Simulation summary

We ran DFT (r2SCAN) on Ga7Au3La (space group R-3c, No. 167) and found that its volume is 18.8 Å³/atom.
When RhSrLiH6 (space group F-43m, No. 216) is calculated with DFT (r2SCAN), the volume is 10.8 Å³/atom.